DFT results

MgNi5As4 (P-3m1) by r2SCAN+rVV10 -> formation energy -0.24 eV/atom
Ba3Zn2O5 (C2/m, no. 12) by DFT-r2SCAN -> formation energy -2.34 eV/atom
Sr2CoSe4 (Pc, no. 7) by DFT-r2SCAN -> formation energy -1.29 eV/atom
Sr18Ni6O29 (Pmmm, no. 47) by DFT-r2SCAN -> formation energy -2.40 eV/atom
SiCN2 (Pmn21, no. 31) by DFT-r2SCAN -> formation energy -0.04 eV/atom
Y3CuTe5 (Cmcm, no. 63) by DFT-r2SCAN -> formation energy -1.40 eV/atom
Nb12O29 (C2/m) by DFT-r2SCAN -> formation energy -2.88 eV/atom
CrHf31N16 (Pm, no. 6) by DFT-r2SCAN -> formation energy -1.31 eV/atom